With HSE06, we obtain for a vacancy of In in bixbyite In2O3 in Ia-3 (charge -2, spin 1/2, on the In site with 6 O at a mean 2.19 Å, about C1 symmetry, nucleus: In with 6 O at 2.07 to 2.28 Å, 2.28 Å from the atom with the most spin) (remark: this charge is never the stable one; the isotropic part lacks core polarization) a principal ¹¹⁵In hyperfine coupling constant of smallest magnitude of -115 MHz, a ¹¹⁵In A-tensor principal component (middle in magnitude) of -117 MHz and a principal ¹¹⁵In hyperfine coupling constant of largest magnitude of -120 MHz.

Calculations on an adlayer of CHC on Si-terminated tetragonal MoSi2(112) (1.24 nm² cell) with rev-vdW-DF2 (remark: the surface itself rearranges) yield a work function at a coverage of 9.7 per nm² of 3.77 eV, a mean Bader charge per adsorbate at 9.7 per nm² of -2.28 e, a work function at a coverage of 12.1 per nm² of 3.55 eV and a mean Bader charge per adsorbate at 12.1 per nm² of -1.72 e.

Calculations on a-In-Ga-O (In:Ga = 1:2) containing an H_i defect (average of 3 sites, each surrounded by 2 In + 1 Ga) with HSE06 (remark: a learned potential made the glass; not checked against measurements; in r2SCAN it would probably ionise first at some sites; a larger cell would probably lower r2SCAN's barrier at most sites) yield a lowest saddle-point energy relative to the metal-bound H state for a single hop to a hydroxyl, q = -1 of 1.24 eV.

Calculations on an O vacancy in amorphous In-Ga-Zn oxide (In:Ga:Zn = 3:2:1) (174-atom sample no. 8) with HISS (remark: a learned potential made the glass; not checked against measurements) yield a long-range diffusion barrier relative to the most stable site, q = +2 of 1.56 eV.

Calculations on an ordered monolayer of the alkyne C6H10 (R-C≡CH → RCC* + ½ H2, R = butyl) on clean TiN(100) surface (3.74 × 10¹⁴ molecules/cm², 1 per cell) with optB88-vdW on rev-vdW-DF2 geometries (remark: this kind of calculation missed its lab check; such changes were mostly too negative; noisy by about 0.05 eV) yield a work function shift relative to the uncoated surface of 0.48 eV.

With ωB97M-V/SMD//B3LYP-D4, we obtain for the aqueous cleavage of the Si-O bond of Si(CH2Cl)(OH)2-OSiH3 (a cluster model of a low-k film or a silane's monolayer) by water (3 further explicit waters, in pure water, associative path) (remark: this method missed its lab check; in ωB97M-V/SMD it lies below a neighboring minimum, so is no barrier from that side) a free energy of TS1 with respect to the isolated reactants at 25 °C (Si–O formation with 2 H transfers) of 89.2 kJ mol⁻¹, a G_rel of the 2nd TS (H transfer, 25 °C, reference: reactants at infinite separation) of 82.2 kJ mol⁻¹ and a Gibbs energy ΔG of the Si–O bond-breaking transition state TS3 at 25 °C referenced to infinitely separated reactants of 77.4 kJ mol⁻¹.

With rev-vdW-DF2, we obtain for Ir(acac)3 adsorbed on Si-terminated IrSi(011) (axes b < a < c) (acac: acetylacetonate) a ΔZPE of adsorption of 0 eV, a sum of net atomic Bader charges over the adsorbate of -0.95 e, an adsorption-induced work function change at a coverage of one adsorbate per 1.57 nm² of -1.07 eV and a highest harmonic vibrational frequency of the adsorbate of 3106 cm^-1.

With transition-state theory on ωB97M-V//r2SCAN+rVV10 with a CCSD(T) cluster correction, we obtain for the etch step (*O)3Si(CH3) + HF(g) → (*O)3SiF + CH4(g) (HF replacing CH3) on α-cristobalite SiO2(101) with 4.9 Si-CH3 per nm² (1.63 nm² surface cell) (remark: r2SCAN+rVV10 missed its lab check on barriers) a log10 of the rate per empty site in s⁻¹ for gas-phase reactant at 1 Torr crossing the barrier at 25 °C of -27.6, a log10 of the rate per empty site in s⁻¹ for gas-phase reactant at 1 Torr crossing the barrier at 250 °C of -14.7, a log10 of the rate per empty site in s⁻¹ for gas-phase reactant at 1 Torr crossing the barrier at 600 °C of -7.8, a log10 of the kinetic constant in s⁻¹ for the adsorbed molecule passing over the barrier at 25 °C of -24.0, a log10 of the kinetic constant in s⁻¹ for the adsorbed molecule passing over the barrier at 250 °C of -8.6 and a log10 of the kinetic constant in s⁻¹ for the adsorbed molecule passing over the barrier at 600 °C of -0.5.

With HSE06, we obtain for O-deficient, Zn-doped monoclinic Hf₀.₅Zr₀.₅O₂ (P21/c), 3.12% of cation sites holding Zn and 1.56% of O sites empty for charge neutrality (stress-free, Zr₁₆Hf₁₅ZnO₆₃ SQS supercell, one configuration) (remark: not checked against measurements) a shortest pseudocubic lattice parameter of 5.142 Å, an intermediate-length cell edge in the pseudocubic setting of 5.179 Å and a longest pseudocubic lattice constant of 5.313 Å.

With HSE06 (partly with r2SCAN force constants) + T-matrix and Boltzmann transport, we obtain for H on O's site in α-Al2O3 in R-3c (charge -1, H relaxed off the site, like an interstitial beside a vacancy, no free-carrier scattering, 1e20 defects/cm³, averaged over directions) (remark: the same calculation in r2SCAN missed its lab check on dopants that give free carriers; the defect's scattering is probably a little low) a lattice thermal conductivity at 300 K with defect scattering from force-constant changes only of 27.6 W/(m K).

With PBEsol, we obtain for O-deficient, Sc-doped monoclinic ZrO₂ (P21/c), 6.25% of cation sites holding Sc and 1.56% of O sites empty for charge neutrality (stress-free, Zr₃₀Sc₂O₆₃ SQS supercell, one configuration) (remark: not checked against measurements) a mean electronic dielectric constant of 5.24.

With RPBE//rev-vdW-DF2, we obtain for cubic copper(I) nitride (remark: not checked against measurements) an enthalpy of formation at 298 K from solid Cu and N₂ gas at 1 bar (harmonic approximation) of 0.343 eV atom⁻¹.

With r2SCAN+rVV10, we obtain for the Ru(0001) surface carrying 5.3 adsorbed sulfur atoms per nm², with no termination before adsorption (0.76 nm² surface cell) a Q_Bader (mean, before modification) of surface Ru that ends up bonded to 1 added S of -0.06 e, a Q_Bader (mean, after modification) of surface Ru bonded to 1 added S of 0.13 e, a mean d(Ru–Ru) of intact back bonds, pre-modification, surface Ru receiving 1 added S of 2.656 Å and a mean bond distance from surface Ru carrying 1 added S to its back-bonded Ru neighbours, intact bonds, after modification of 2.667 Å.

With RPBE on r2SCAN geometries, we obtain for Ag(B) in titanium diboride (TiB₂) in P6/mmm (remark: not checked against measurements; may not be converged with the cell's size) an Ag impurity formation energy, referenced to bulk Ag and bulk B of 7.26 eV.

Calculations on Pt(Si) in beta-silicon nitride (charge -3, spin 1/2, about C1 symmetry, nucleus: N with 2 Si at 1.64 to 1.67 Å and 1 Pt at 2.00 Å, 2.0 Å from the atom with the most spin) with HSE06 yield a p-orbital spin population in the atom's PAW sphere of 0.014 electrons.

Calculations on self-trapped holes (peroxide, charge state +2) in amorphous In-Ga-O (In:Ga = 1:1) (charge +2, as a peroxide ion, with O bonded to In at 2.23 Å, In at 2.24 Å, and O bonded to In at 2.26 Å, In at 2.40 Å) with r²SCAN (remark: a learned potential made the glass) yield a length of the O-O bond of 1.491 Å, a highest local vibrational mode frequency of the defect (harmonic, frozen host) of 846 cm^-1 and a ⟨q_Bader⟩ of those O atoms of -0.70 e.